Computed values

formula	symmetry	functional	remark	calculated energy band gap [eV]
Ba₂BiRhO₆	Fm-3m	DFT-HSE06	-	0.00
C₅H₆ClN₃O	Pnma	DFT-HSE06	-	5.22
Fe₂RhCu	I4/mmm	DFT-HSE06	-	0.00
AcPuSe2	R-3m	DFT-HSE06	-	0.00
RhSbTe	Pca21	DFT-r2SCAN	-	0.41
NbCoRhPd	Pmmm	DFT-r2SCAN	-	0.00
AcZnGeI	R-3m	r2SCAN+rVV10	-	0.59
alpha-quartz-type ferric phosphate	-	DFT-HSE06	-	4.19
C₁₂H₁₂Cu₂N₂O₁₀	P-1	r2SCAN+rVV10	-	1.49
Hg₇P₄Br₆	P2₁/c	DFT-HSE06	-	2.41
Ba₃CePu₂O₉	P-3m1	DFT-HSE06	-	3.18
Cs₃Ce₂AcS₆	C2/m	DFT-HSE06	-	3.01
Li3BrCl2	Fdd2	DFT-HSE06	-	6.63
Sr₂DyCu₂GaO₇	Ima2	DFT-r2SCAN	4f levels left out	0.47
Ca₂MnSbO₆	P2₁/m	GW (G0W0 from r2SCAN)	-	1.87
Ni7GeSb2	I4/mmm	DFT-r2SCAN	-	0.00
RbIn(SO₄)₂	C2/m	DFT-HSE06	-	6.02
C₁₂H₃₄Cl₂N₄O₂P₂Pt	P-1	DFT-HSE06	-	5.47
Na₂NpMoO₆	P2₁/c	DFT-HSE06	-	1.71
Na3LiMn2O6	C2/m	DFT-HSE06	-	3.70
AgSe6Cl2	P-1	DFT-HSE06	-	0.55
Ca4MnTa3N8	R-3m	DFT-HSE06	-	0.00
MgPtO₃	R3c	DFT-HSE06	-	2.82
Sr₂PtBiN	P4/mmm	DFT-HSE06	-	0.00